Ge₂SnTiO₆ (R3m, no. 160) by PBE → computed band gap 1.41 eV